Calculated properties

H-passivated Si(100)-2×1 surface made up of H–Si–Si–H dimers, band of the skeletal bend at CH bonded to two C and Hf (mixed with the antisymmetric Hf-C stretch of CH bonded to two C and Hf; skeletal bend at C bonded to three C and Hf; the 3rd highest in wavenumber of 3 such; one mode per cell) at the reacting site after the step Si-H* + Hf(MeCp)2Me(OMe) → Si-Hf(MeCp)2(OMe)* + CH4, cell area 1.2 nm² by DFT-PBEsol (remark: not checked against measurements; the product may have lower forms) -> per-cell infrared absorption intensity for light polarized normal to the surface 0.1 km/mol
amorphous SiO2 with a surface OH density of 4.1 nm⁻², band of the antisymmetric C-H stretch of CH3 bonded to Si (4 modes per cell) at the reacting site after the step O-H* + SiMe3(NEt2) → O-SiMe2(NEt2)* + CH4, cell area 1.5 nm² by rev-vdW-DF2 (remark: not checked against measurements; one small patch, and a learned potential made the glass; the product may have lower forms) -> per-cell infrared absorption intensity for light polarized normal to the surface 15 km/mol
β-Si3N4(0001) with NH2 and NH coverages of 6.0 and 6.0 nm⁻², band of the symmetric N-H stretch of weakly hydrogen-bonded NH2 bonded to Si (one mode per cell) at the reacting site after the step N-H* + N-Hf(NH2)3* → (N)2Hf(NH2)2* + NH3 (earlier: HfCl4 binds at N-H and loses Cl as HCl, then NH3 replaces the grafted group's Cl with NH2, releasing HCl (three times)), cell area 1.5 nm² by rev-vdW-DF2 (remark: not checked against measurements; the product may have lower forms) -> per-cell infrared absorption intensity for light polarized normal to the surface 0.9 km/mol